P4O8 (space group C2/c, #15)
functional: r2SCAN
calculated density: 2.42 g/cc
E_compound − E_competing phases: 65 meV per atom
cohesive energy Ec: 4.93 eV/atom
expt.: P2O4 (phase not stated): density = 2.54 g/cm³ (molecular formula P4O8)